Calculated properties

Calculations on PH adsorbed on Al/Cu-terminated η2-CuAl(001) (axes b < c < a) with rev-vdW-DF2 yield a shortest bond from adsorbate P to surface Al of 2.49 Å, a shortest bond from adsorbate P to surface Cu of 2.56 Å and a P-H bond length within the adsorbate of 1.44 Å.